DyMn2O6 in P-31m by HSE06 (remark: not the ground state; doubtful: the cell isn't fully relaxed) → maximum spin magnetic moment on a single atom 5.551 Bohr magnetons
spinel Ni$_2$GeO$_4$, at p = 16 GPa by r²SCAN+rVV10 → maximum spin magnetic moment on a single atom 1.660 Bohr magnetons [experiment: Ni2GeO4 (cubic, Fd-3m) at ambient pressure: ordered moment = 2.2 μB (for Ni, 4.2 K)]
VSnO$_4$ in #65 by r²SCAN+D3(BJ)-ATM → maximum spin magnetic moment on a single atom 0.882 Bohr magnetons
CuAu$_3$F$_8$ in #12 by rVV10 (remark: doubtful: two programs disagree under rVV10) → maximum spin magnetic moment on a single atom 0.553 Bohr magnetons, energy of mixing ΔE$_{mix}$ (reference states: AuF$_2$ and CuF$_2$, both in space group Cmce) -1.406 meV atom⁻¹
CsVTe2 in C2/c by HSE06 → maximum spin magnetic moment on a single atom 2.139 Bohr magnetons
Li$_3$UO$_4$ in #139 by LDA+U → maximum spin magnetic moment on a single atom 1.077 Bohr magnetons
BaIrGeO$_6$ in #149 by HSEsol (remark: not the ground state) → maximum spin magnetic moment on a single atom 1.343 Bohr magnetons
MnTiF$_6$ in #225, under uniaxial strain of +2% in the [111] direction, other dimensions fixed by LAK → maximum spin magnetic moment on a single atom 4.622 Bohr magnetons